Relaxed structures from a DFT study of these cases:
- a regular Si-Si bond with added 2 Cl near the interface of SiO2 on Si(001) (model 2)
- a regular Si-Si bond near the interface of SiO2 on Si(001) (model 2)

They can include metastable forms and reference structures, such as a clean host or a free molecule. Learned potentials proposed many of the starting structures, and made any amorphous part.

A periodic cell (Cl2H6O84Si167, charge +1, net moment 1 μB), relaxed in HSE06:
259
Lattice="12.1738 0 0 0 12.1738 0 0.0833 -0.0539 29.9199" pbc="T T T"
H 12.116 8.153 0.075
Si 9.056 6.93 0.214
Si 7.036 10.735 0.548
Si 4.115 5.239 0.679
O 7.844 7.912 0.682
Si 0.933 0.393 0.845
O 8.606 5.558 0.941
Si 10.059 2.996 1.113
O 3.888 6.786 1.084
Si 11.15 7.737 1.103
H 3.531 1.218 1.155
Si 4.919 1.745 1.238
Si 0.018 4.085 1.243
O 2.045 11.416 1.175
Si 10.913 11.629 1.287
Si 7.315 8.831 1.947
O 2.984 9.087 1.909
Si 6.154 0.037 2.223
Si 8.735 4.58 2.245
Si 1.129 2.324 2.312
Si 4.742 3.746 2.379
Si 3.543 7.639 2.429
Si 9.922 1.137 2.502
Si 12.044 6.057 2.48
Si 10.992 9.635 2.48
Si 2.514 10.549 2.474
Si 6.738 4.261 3.542
Si 5.59 7.996 3.515
Si 7.928 0.65 3.647
Si 9.028 9.178 3.628
Si 4.358 11.485 3.622
Si 2.958 2.993 3.681
Si 1.791 6.664 3.708
Si 10.268 5.449 3.833
Si 0.632 10.207 3.84
Si 11.646 1.803 3.888
Si 6.129 6.118 4.895
Si 3.677 1.152 4.975
Si 7.303 2.467 4.995
Si 2.387 4.824 5.048
Si 9.633 7.341 5.048
Si 4.938 9.704 5.022
Si 8.488 10.983 5.021
Si 0.043 12.094 5.134
Si 10.965 3.645 5.165
Si 1.219 8.414 5.173
Si 5.481 1.82 6.35
Si 4.288 5.471 6.296
Si 1.892 0.553 6.413
Si 9.104 3.023 6.428
Si 7.852 6.691 6.403
Si 11.495 7.876 6.431
Si 3.1 9.081 6.4
Si 6.702 10.348 6.405
Si 10.328 11.532 6.405
Si 0.613 4.26 6.483
Si 6.092 0 7.732
Si 4.875 3.657 7.704
Si 3.674 7.256 7.736
Si 9.729 1.186 7.763
Si 1.245 2.388 7.764
Si 8.491 4.861 7.763
Si 12.135 6.077 7.811
Si 7.273 8.516 7.76
Si 10.93 9.719 7.772
Si 2.478 10.907 7.763
Si 7.91 0.573 9.109
Si 11.579 1.769 9.111
Si 3.061 3.043 9.098
Si 6.675 4.239 9.119
Si 10.313 5.444 9.144
Si 1.825 6.706 9.109
Si 5.459 7.898 9.117
Si 9.101 9.108 9.11
Si 0.613 10.327 9.097
Si 4.286 11.558 9.103
Si 3.672 1.207 10.451
Si 7.268 2.38 10.458
Si 10.94 3.588 10.458
Si 2.424 4.871 10.452
Si 6.08 6.084 10.47
Si 9.711 7.301 10.465
Si 1.21 8.529 10.482
Si 4.869 9.739 10.464
Si 8.524 10.93 10.477
Si 12.194 12.124 10.495
Si 1.868 0.601 11.824
Si 9.11 2.932 11.789
Si 0.587 4.249 11.795
Si 4.25 5.473 11.815
Si 7.903 6.709 11.828
Si 11.526 7.925 11.822
Si 3.03 9.189 11.823
Si 6.689 10.352 11.817
Si 5.46 1.783 11.858
Si 10.368 11.477 11.855
Si 1.249 2.443 13.134
Si 8.471 4.788 13.054
Si 12.056 6.068 13.124
Si 3.644 7.346 13.113
Si 9.706 1.109 13.182
Si 4.847 3.636 13.175
Si 7.335 8.576 13.183
Si 6.041 12.114 13.235
Si 10.979 9.684 13.305
Si 2.484 10.994 13.26
Si 11.6 1.769 14.418
Si 1.748 6.714 14.362
Si 6.713 4.21 14.479
Si 10.227 5.368 14.462
Si 5.482 7.949 14.461
Si 7.885 0.47 14.568
Si 3.034 3.051 14.55
Si 0.658 10.414 14.635
Si 9.111 9.145 14.686
Si 4.286 11.519 14.727
Si 2.476 5.022 15.739
Si 6.211 6.133 15.722
Si 7.422 2.393 15.797
Si 10.905 3.523 15.757
Si 9.175 7.038 15.772
Si 1.569 8.548 15.798
Si 12.156 0.113 15.963
Si 3.687 1.283 15.978
Si 4.947 9.596 16.08
Si 8.497 10.95 16.149
O 7.688 6.609 16.365
Si 4.213 6.017 17.015
Si 10.134 0.174 17.231
Si 5.617 2.008 17.189
Si 9.345 2.499 17.192
Si 1.794 0.809 17.295
Si 3.408 8.265 17.323
Cl 12.082 8.524 17.282
Si 0.835 4.744 17.417
O 11.537 5.532 17.416
Si 10.654 6.86 17.545
Si 6.746 10.01 17.557
O 5.471 3.422 17.982
H 2.137 11.841 18.178
O 6.077 0.926 18.299
Si 1.518 2.817 18.525
O 9.076 3.267 18.632
Si 4.299 4.338 18.633
O 3.055 3.302 18.819
O 3.083 8.615 18.894
Cl 1.58 5.916 19.032
O 10.21 7.209 19.036
O 10.207 9.873 18.998
Si 5.994 11.667 19.022
Si 10.569 11.432 19.337
O 6.217 7.081 19.523
Si 6.878 8.582 19.549
O 4.494 11.5 19.607
O 0.684 2.762 19.899
Si 9.913 8.563 19.9
O 12.101 11.618 19.856
O 4.78 4.892 20.068
Si 8.941 3.106 20.247
O 8.35 8.522 20.264
O 7.036 11.629 20.262
Si 2.976 8.377 20.512
H 6.008 9.336 20.471
O 8.038 1.82 20.575
O 9.633 11.903 20.569
Si 5.321 6.296 20.655
O 2.308 0.017 20.842
O 10.414 2.852 20.838
Si 8.182 0.282 21.032
O 8.252 4.379 20.976
O 4.034 7.235 20.997
O 1.448 8.084 20.965
Si 3.674 11.323 20.988
O 10.956 8.643 21.102
Si 11.959 2.679 21.231
O 3.363 9.763 21.218
Si 0.739 12.042 21.21
O 0.107 1.218 21.835
O 11.835 6.36 21.802
Si 0.063 7.918 21.79
O 6.279 5.884 21.899
O 4.569 11.794 22.233
O 0.136 3.81 22.305
Si 7.332 4.702 22.291
O 0.648 10.894 22.31
H 8.046 0.123 22.479
O 6.583 3.336 22.743
Si 12.037 5.255 22.954
O 0.142 8.588 23.266
O 8.234 5.167 23.557
Si 12.231 10.173 23.615
Si 4.607 0.007 23.797
O 4.953 1.573 23.841
O 1.158 5.736 23.758
O 10.721 10.714 23.822
O 10.791 5.29 23.961
Si 6.126 2.622 24.126
O 3.157 11.878 24.439
Si 9.42 4.771 24.598
O 5.732 11.377 24.608
O 9.564 3.163 24.739
O 7.352 1.839 24.848
O 8.219 10.621 24.808
O 0.975 10.493 24.907
O 3.238 5.165 25.045
O 5.577 6.365 24.959
O 6.327 8.87 24.972
O 5.538 3.763 25.088
Si 9.738 11.079 25.055
O 9.68 0.522 25.233
Si 1.659 5.367 25.231
Si 6.732 10.379 25.365
Si 8.857 1.901 25.456
Si 4.752 5.09 25.512
Si 2.399 10.965 25.525
O 0.965 3.956 25.655
Si 6.041 7.593 25.898
O 3.311 9.694 25.92
O 9.191 5.454 26.051
O 1.296 6.595 26.224
O 10.324 10.175 26.256
O 2.908 2.434 26.583
O 7.373 7.22 26.728
Si 1.377 2.886 26.806
O 0.45 1.536 26.86
O 2.161 11.752 26.91
O 8.8 2.208 27.037
O 4.863 7.901 26.956
O 6.654 10.539 26.991
O 4.752 5.15 27.125
H 3.62 2.621 27.199
Si 8.279 6.005 27.273
Si 3.734 8.98 27.318
O 12.028 8.484 27.516
Si 1.099 7.411 27.61
Si 11.143 9.857 27.599
Si 0.911 0.212 27.704
O 7.316 4.792 27.77
O 12.028 11.183 27.885
O 2.432 8.272 27.956
O 5.433 2.904 28.099
O 1.156 3.67 28.185
Si 5.782 4.493 28.163
O 5.487 0.278 28.294
O 4.421 10.032 28.352
Si 5.827 10.856 28.375
O 9.301 0.14 28.526
O 9.144 6.571 28.527
Si 8.884 1.703 28.552
O 0.916 6.261 28.753
O 10.019 9.774 28.787
Si 5.862 1.658 29.054
O 1.274 0.723 29.199
O 7.456 1.79 29.295
Si 1.311 4.777 29.326
O 9.867 2.634 29.429
O 5.491 5.108 29.619
Si 9.404 11.079 29.605
O 2.874 4.722 29.793

A periodic cell (Cl2H6O84Si167), relaxed in HSE06:
259
Lattice="12.1738 0 0 0 12.1738 0 0.0833 -0.0539 29.9199" pbc="T T T"
H 12.083 8.151 0.075
Si 9.037 6.935 0.223
Si 7.03 10.745 0.552
Si 4.1 5.234 0.679
O 7.82 7.914 0.677
Si 0.921 0.404 0.848
O 8.583 5.559 0.942
H 3.518 1.219 1.124
Si 10.054 3.003 1.125
O 3.848 6.777 1.081
Si 11.127 7.738 1.113
Si 4.903 1.748 1.229
Si 0.012 4.093 1.249
O 2.025 11.415 1.168
Si 10.898 11.637 1.282
Si 7.292 8.831 1.947
O 2.958 9.079 1.902
Si 6.133 0.04 2.221
Si 8.715 4.579 2.246
Si 1.113 2.325 2.322
Si 4.722 3.74 2.382
Si 3.515 7.632 2.428
Si 9.902 1.137 2.503
Si 12.022 6.057 2.489
Si 10.966 9.641 2.478
Si 2.492 10.543 2.468
Si 6.719 4.25 3.546
Si 5.564 7.984 3.513
Si 7.905 0.647 3.647
Si 9.004 9.172 3.626
Si 4.336 11.475 3.618
Si 2.941 2.983 3.691
Si 1.769 6.654 3.715
Si 10.243 5.44 3.838
Si 0.611 10.198 3.834
Si 11.627 1.795 3.892
Si 6.098 6.102 4.899
Si 3.654 1.136 4.98
Si 7.279 2.456 5.003
Si 9.6 7.331 5.048
Si 4.909 9.69 5.019
Si 8.457 10.975 5.018
Si 2.359 4.81 5.057
Si 0.022 12.079 5.132
Si 10.938 3.632 5.17
Si 1.187 8.402 5.171
Si 4.258 5.448 6.31
Si 1.869 0.528 6.418
Si 5.458 1.8 6.357
Si 9.081 3.005 6.438
Si 7.822 6.674 6.406
Si 11.463 7.858 6.428
Si 3.07 9.059 6.396
Si 6.674 10.329 6.403
Si 10.301 11.516 6.393
Si 0.584 4.237 6.491
Si 4.838 3.626 7.719
Si 3.638 7.238 7.74
Si 6.066 12.149 7.736
Si 9.712 1.159 7.764
Si 1.211 2.355 7.77
Si 8.463 4.845 7.768
Si 12.098 6.058 7.81
Si 7.237 8.496 7.764
Si 10.886 9.701 7.759
Si 2.447 10.875 7.765
Si 7.899 0.529 9.103
Si 11.553 1.736 9.132
Si 3.02 2.994 9.114
Si 6.647 4.213 9.12
Si 1.783 6.684 9.108
Si 5.422 7.88 9.122
Si 9.07 9.075 9.11
Si 0.562 10.304 9.081
Si 4.261 11.515 9.103
Si 10.284 5.424 9.154
Si 7.258 2.34 10.433
Si 2.376 4.837 10.441
Si 3.618 1.134 10.462
Si 10.914 3.566 10.467
Si 6.047 6.064 10.465
Si 9.686 7.279 10.482
Si 1.14 8.512 10.466
Si 4.839 9.712 10.489
Si 8.495 10.884 10.486
Si 12.152 12.075 10.516
Si 5.452 1.702 11.798
Si 9.08 2.901 11.787
Si 0.554 4.235 11.814
Si 4.204 5.447 11.782
Si 7.868 6.685 11.829
Si 2.946 9.189 11.791
Si 1.819 0.515 11.87
Si 11.494 7.894 11.858
Si 6.682 10.293 11.851
Si 10.329 11.407 11.88
Si 8.448 4.77 13.043
Si 3.516 7.33 13.027
Si 1.212 2.398 13.119
Si 4.84 3.562 13.06
Si 9.67 1.059 13.164
Si 12.035 6.048 13.177
Si 7.326 8.517 13.244
Si 6.015 12.072 13.238
Si 10.94 9.63 13.379
Si 2.397 10.896 13.355
Si 5.329 7.952 14.331
Si 11.555 1.701 14.384
Si 3.078 2.968 14.445
Si 6.649 4.162 14.396
Si 1.735 6.724 14.407
Si 10.183 5.331 14.479
Si 7.855 0.455 14.572
Si 4.259 11.465 14.733
Si 9.12 9.059 14.812
Si 0.58 10.289 14.808
Si 5.969 6.093 15.523
Si 2.524 4.915 15.604
Si 10.89 3.466 15.713
Si 7.38 2.409 15.774
Si 3.67 1.249 15.949
Si 9.013 6.852 15.873
Si 12.143 0.111 15.985
O 7.391 6.808 15.954
Si 1.388 8.386 16.07
Si 4.958 9.546 16.051
Si 8.508 10.952 16.157
Si 0.575 4.356 16.758
O 11.948 5.795 16.998
Si 4.127 5.995 16.984
Si 10.106 0.256 17.203
Si 5.592 1.977 17.154
Si 9.296 2.514 17.161
Si 1.78 0.897 17.305
Si 3.411 8.287 17.313
Si 6.787 9.945 17.514
Si 0.273 7.138 17.725
Cl 9.209 5.995 17.754
O 5.377 3.331 18.028
O 6.164 0.869 18.189
H 2.153 11.954 18.209
Si 1.465 3.004 18.434
Si 4.293 4.37 18.629
O 11.283 7.777 18.604
O 9.066 3.127 18.68
O 2.949 3.501 18.912
O 3.195 8.693 18.907
O 10.391 10.139 18.892
Si 6.086 11.634 18.958
Cl 1.553 6.19 19.085
Si 10.659 11.671 19.329
Si 7.267 8.471 19.415
O 6.384 7.088 19.473
Si 10.387 8.693 19.573
O 4.609 11.553 19.615
O 0.521 2.986 19.747
O 8.859 8.205 19.713
O 12.193 11.876 19.843
O 4.863 4.961 20.021
O 7.176 11.612 20.157
Si 8.935 3.067 20.292
Si 3.12 8.455 20.521
Si 5.448 6.353 20.595
H 6.763 9.244 20.568
O 9.732 12.03 20.61
O 8.001 1.83 20.72
O 2.432 0.072 20.85
O 10.391 2.827 20.934
Si 8.228 0.269 21.044
O 8.275 4.386 20.971
O 4.186 7.31 20.963
O 11.164 8.829 20.97
Si 3.801 11.389 20.995
O 1.618 8.199 21.074
Si 0.855 0.038 21.198
Si 11.976 2.823 21.172
O 3.538 9.827 21.244
O 0.331 1.437 21.806
O 11.864 6.543 21.822
Si 0.172 8.079 21.78
O 6.36 5.948 21.876
O 0.142 3.994 22.206
O 4.677 11.884 22.25
Si 7.368 4.74 22.279
O 0.671 11.079 22.308
H 8.041 -0.018 22.466
O 6.568 3.409 22.748
Si 12.05 5.397 22.931
O 0.174 8.749 23.257
O 8.264 5.187 23.557
Si 0.08 10.331 23.593
Si 4.658 0.074 23.817
O 1.175 5.818 23.766
O 10.733 10.837 23.806
O 4.976 1.642 23.896
O 10.811 5.381 23.951
Si 6.152 2.695 24.138
O 3.201 11.931 24.437
Si 9.457 4.828 24.596
O 5.766 11.443 24.653
O 7.399 1.923 24.835
O 9.633 3.224 24.769
O 8.247 10.674 24.828
O 0.979 10.635 24.905
O 3.249 5.193 25.044
O 5.574 6.422 24.958
O 6.352 8.921 24.972
O 5.576 3.827 25.119
Si 9.763 11.146 25.059
Si 1.669 5.404 25.227
O 9.7 0.584 25.266
Si 6.762 10.425 25.383
Si 8.891 1.971 25.467
Si 4.762 5.143 25.519
Si 2.418 11.043 25.525
O 0.973 3.986 25.631
Si 6.049 7.646 25.894
O 3.292 9.741 25.917
O 9.203 5.507 26.05
O 1.311 6.613 26.246
O 10.368 10.217 26.231
O 2.904 2.488 26.611
O 7.374 7.26 26.731
Si 1.366 2.929 26.801
O 0.452 1.569 26.857
O 4.867 7.96 26.945
O 2.195 11.82 26.92
O 8.805 2.265 27.049
O 6.682 10.557 27.011
O 4.753 5.205 27.134
H 3.61 2.68 27.233
Si 8.28 6.041 27.27
Si 3.731 9.03 27.311
O 12.041 8.512 27.519
Si 1.112 7.44 27.623
Si 11.162 9.891 27.588
Si 0.926 0.252 27.706
O 7.313 4.83 27.764
O 12.055 11.21 27.883
O 2.442 8.309 27.96
O 5.43 2.939 28.095
O 1.103 3.722 28.167
Si 5.78 4.529 28.163
O 5.511 0.312 28.282
O 4.419 10.083 28.342
Si 5.837 10.888 28.38
O 9.28 0.168 28.52
O 9.141 6.592 28.533
Si 8.882 1.736 28.556
O 0.935 6.299 28.777
O 10.021 9.809 28.759
Si 5.864 1.693 29.051
O 1.27 0.759 29.207
O 7.455 1.84 29.3
Si 1.302 4.798 29.33
O 9.878 2.647 29.437
O 5.487 5.123 29.628
Si 9.396 11.1 29.592
O 2.872 4.704 29.774

A periodic cell (Cl2H6O84Si167, charge -1, net moment 1 μB), relaxed in HSE06:
259
Lattice="12.1738 0 0 0 12.1738 0 0.0833 -0.0539 29.9199" pbc="T T T"
H 12.107 8.161 0.063
Si 9.056 6.937 0.211
Si 7.035 10.743 0.546
Si 4.114 5.248 0.677
O 7.843 7.917 0.677
Si 0.936 0.403 0.841
O 8.61 5.562 0.933
Si 10.06 3.004 1.113
O 3.891 6.797 1.077
Si 11.15 7.745 1.101
H 3.533 1.226 1.155
Si 4.92 1.754 1.239
Si 0.019 4.094 1.24
O 2.048 11.424 1.166
Si 10.915 11.637 1.284
Si 7.318 8.838 1.947
O 2.989 9.096 1.896
Si 6.157 0.045 2.222
Si 8.74 4.591 2.245
Si 1.136 2.333 2.307
Si 4.746 3.756 2.376
Si 3.548 7.65 2.425
Si 9.927 1.145 2.499
Si 12.05 6.067 2.476
Si 10.996 9.644 2.477
Si 2.518 10.557 2.468
Si 6.744 4.271 3.541
Si 5.594 8.006 3.513
Si 7.933 0.658 3.644
Si 9.033 9.185 3.625
Si 4.36 11.491 3.62
Si 2.963 3.002 3.681
Si 1.798 6.674 3.706
Si 10.274 5.459 3.831
Si 0.639 10.215 3.836
Si 11.654 1.81 3.883
Si 6.137 6.128 4.894
Si 3.683 1.16 4.974
Si 7.31 2.475 4.993
Si 2.395 4.835 5.048
Si 9.64 7.35 5.048
Si 4.944 9.713 5.022
Si 8.495 10.991 5.02
Si 0.05 12.101 5.132
Si 10.976 3.654 5.159
Si 1.226 8.423 5.173
Si 5.489 1.827 6.349
Si 4.296 5.482 6.296
Si 1.899 0.558 6.413
Si 9.117 3.028 6.421
Si 7.861 6.7 6.403
Si 11.503 7.884 6.433
Si 3.107 9.089 6.403
Si 6.71 10.357 6.405
Si 10.336 11.537 6.405
Si 0.622 4.268 6.483
Si 6.1 0.008 7.734
Si 4.887 3.666 7.701
Si 3.684 7.266 7.74
Si 9.738 1.192 7.761
Si 1.254 2.394 7.763
Si 8.51 4.866 7.754
Si 12.147 6.086 7.813
Si 7.283 8.526 7.762
Si 10.939 9.726 7.776
Si 2.485 10.914 7.768
Si 7.92 0.582 9.11
Si 11.587 1.774 9.111
Si 3.072 3.052 9.094
Si 6.698 4.242 9.106
Si 10.325 5.453 9.145
Si 1.835 6.715 9.115
Si 5.472 7.907 9.121
Si 9.11 9.116 9.116
Si 0.621 10.333 9.105
Si 4.296 11.563 9.107
Si 3.681 1.218 10.447
Si 2.44 4.876 10.449
Si 7.283 2.39 10.46
Si 10.953 3.595 10.457
Si 6.116 6.085 10.452
Si 9.727 7.31 10.472
Si 1.225 8.537 10.494
Si 4.873 9.744 10.475
Si 8.532 10.941 10.482
Si 12.201 12.133 10.501
Si 1.882 0.607 11.821
Si 9.122 2.947 11.793
Si 0.598 4.262 11.793
Si 4.29 5.474 11.781
Si 7.92 6.714 11.834
Si 11.539 7.932 11.834
Si 3.042 9.19 11.845
Si 6.699 10.357 11.825
Si 5.471 1.786 11.855
Si 10.372 11.487 11.863
Si 1.253 2.449 13.128
Si 8.5 4.803 13.071
Si 12.07 6.072 13.134
Si 3.671 7.321 13.096
Si 9.72 1.124 13.19
Si 4.861 3.646 13.16
Si 7.348 8.58 13.193
Si 6.038 12.118 13.241
Si 10.979 9.696 13.316
Si 2.473 10.997 13.275
Si 1.79 6.709 14.328
Si 11.598 1.804 14.424
Si 3.041 3.08 14.532
Si 6.722 4.224 14.467
Si 10.248 5.375 14.487
Si 5.488 7.955 14.457
Si 7.885 0.485 14.568
Si 0.651 10.417 14.647
Si 9.122 9.133 14.7
Si 4.28 11.519 14.736
Si 1.838 8.627 15.599
Si 6.223 6.142 15.721
Si 7.419 2.41 15.801
Si 11.043 3.584 15.81
Si 2.446 5.025 15.75
Si 9.217 7.038 15.83
Si 12.169 0.136 15.95
Si 3.683 1.307 15.959
Si 4.927 9.588 16.084
Si 8.513 10.964 16.144
O 7.704 6.603 16.367
Si 4.201 6.025 17.001
Si 9.372 2.554 17.137
Si 0.583 4.559 17.141
Si 10.142 0.215 17.206
Si 5.599 2.049 17.184
Si 1.787 0.87 17.29
Si 3.388 8.259 17.327
Cl 12.007 8.599 17.352
Si 6.751 10.029 17.541
O 11.593 5.654 17.635
Si 10.71 6.979 17.615
O 5.468 3.463 17.971
H 2.14 11.889 18.156
O 6.037 0.953 18.295
Si 1.526 2.93 18.484
O 9.085 3.3 18.599
Si 4.265 4.376 18.622
O 3.094 3.253 18.808
O 3.101 8.653 18.898
Cl 1.835 5.873 19.042
Si 5.989 11.686 18.999
O 10.056 7.271 19.058
O 10.083 9.953 19.055
Si 10.537 11.489 19.328
O 6.207 7.119 19.543
Si 6.844 8.631 19.562
O 4.498 11.49 19.605
O 0.683 2.831 19.865
Si 9.83 8.618 19.926
O 12.079 11.624 19.852
O 4.801 4.901 20.061
Si 8.94 3.155 20.205
O 7.033 11.679 20.248
O 8.278 8.602 20.36
H 5.931 9.385 20.441
Si 2.946 8.355 20.491
O 8.002 1.896 20.552
Si 5.302 6.313 20.647
O 9.639 12.03 20.569
O 2.305 0.013 20.829
O 10.403 2.887 20.823
Si 8.166 0.36 21.003
O 8.26 4.427 20.96
O 4.022 7.246 21.027
O 1.412 8.122 20.968
Si 3.658 11.297 20.965
O 10.912 8.686 21.106
Si 11.959 2.723 21.181
O 3.334 9.749 21.22
Si 0.731 12.071 21.181
O 0.118 1.263 21.791
O 11.788 6.395 21.806
Si 12.199 7.953 21.764
O 6.263 5.901 21.906
O 4.548 11.775 22.225
O 0.116 3.834 22.293
Si 7.331 4.731 22.264
O 0.633 10.95 22.317
H 8.022 0.206 22.453
O 6.598 3.355 22.735
Si 12.021 5.279 22.93
O 0.115 8.618 23.253
O 8.23 5.186 23.546
Si 12.22 10.2 23.595
O 1.146 5.751 23.745
Si 4.596 0.013 23.772
O 4.958 1.576 23.811
O 10.71 10.742 23.824
O 10.795 5.302 23.972
Si 6.122 2.635 24.1
O 3.151 11.906 24.443
Si 9.414 4.79 24.582
O 5.713 11.387 24.609
O 9.552 3.181 24.743
O 8.207 10.64 24.806
O 7.337 1.859 24.854
O 0.962 10.509 24.901
O 3.229 5.195 25.041
O 5.582 6.372 24.958
O 6.323 8.88 24.971
Si 9.725 11.098 25.049
O 5.511 3.766 25.066
O 9.665 0.54 25.243
Si 1.646 5.384 25.212
Si 6.72 10.394 25.356
Si 8.843 1.921 25.453
Si 4.745 5.099 25.495
Si 2.387 10.982 25.51
O 0.971 3.966 25.649
Si 6.035 7.604 25.893
O 3.302 9.709 25.908
O 9.179 5.473 26.041
O 1.278 6.606 26.215
O 10.305 10.19 26.254
O 2.906 2.434 26.597
O 7.36 7.235 26.737
Si 1.376 2.9 26.802
O 0.448 1.55 26.855
O 4.849 7.91 26.945
O 2.153 11.759 26.904
O 8.792 2.225 27.037
O 6.647 10.549 26.986
O 4.748 5.152 27.112
H 3.62 2.655 27.2
Si 8.273 6.017 27.267
Si 3.723 8.995 27.304
O 12.018 8.498 27.509
Si 1.088 7.423 27.599
Si 11.132 9.872 27.59
Si 0.907 0.223 27.696
O 7.311 4.802 27.763
O 2.421 8.287 27.943
O 12.018 11.197 27.876
O 5.428 2.911 28.094
O 1.151 3.685 28.179
Si 5.777 4.5 28.153
O 5.484 0.286 28.292
O 4.415 10.042 28.342
Si 5.824 10.864 28.371
O 9.297 0.154 28.524
Si 8.88 1.716 28.55
O 9.141 6.579 28.521
O 0.912 6.274 28.745
O 10.014 9.786 28.783
Si 5.858 1.667 29.054
O 1.272 0.73 29.192
O 7.452 1.802 29.292
Si 1.306 4.79 29.322
O 9.864 2.648 29.426
O 5.485 5.118 29.607
Si 9.402 11.092 29.604
O 2.871 4.737 29.786
